DFT results

r²SCAN+U run on Co4BeO5 (I-4m2, No. 119) finished: magnetic moment = 0.00 μ_B/atom
DFT (PBE) run on Bi3Rh2Sb3 (R-3, No. 148) finished: magnetic moment = 0.00 μ_B/atom
r2SCAN meta-GGA run on PdGeF8 (Imm2, No. 44) finished: magnetic moment = 0.00 μ_B/atom
r2SCAN meta-GGA run on NiMgS4 (P2_1/c, No. 14) finished: magnetic moment = 0.00 μ_B/atom
DFT (PBE) run on Na2MgO2 (P-3m1) finished: magnetic moment = 0.00 μ_B/atom
DFT (PBE) run on Cs2RbLaF6 (Fm-3m) finished: magnetic moment = 0.00 μ_B/atom
r²SCAN+rVV10 run on Cs2BrCl (R-3m, No. 166) finished: magnetic moment = 0.00 μ_B/atom
r2SCAN meta-GGA run on InZnNi4 (Amm2, No. 38) finished: magnetic moment = 0.11 μ_B/atom
r2SCAN meta-GGA run on TiMn2Fe4Al4Si2 (Immm) finished: magnetic moment = 0.90 μ_B/atom
DFT (PBE) run on Sr4NaAs2Te (I4/mcm, No. 140) finished: magnetic moment = 0.12 μ_B/atom
r²SCAN+D4 run on RhO2H (Pnnm, No. 58) finished: magnetic moment = 0.00 μ_B/atom
r²SCAN0 run on Be2MgF6 (C2, No. 5) finished: magnetic moment = 0.00 μ_B/atom
r2SCAN meta-GGA run on Fe2O3 (P-1, No. 2) finished: magnetic moment = 0.50 μ_B/atom [experimental value: Fe2O3 (phase not stated): saturation moment per atom = 0.48 μB (saturation moment at 0 K, printed per Fe atom, ferromagnetic form)]
DFT (PBE) run on Mg2Er Laves phase (remark: 4f moments left out) finished: magnetic moment = 0.00 μ_B/atom
r²SCANh run on rutile SnO2 (P4_2/mnm, No. 136) finished: magnetic moment = 0.00 μ_B/atom
r2SCAN meta-GGA run on Co23Lu6 (Fm-3m, No. 225) finished: magnetic moment = 1.16 μ_B/atom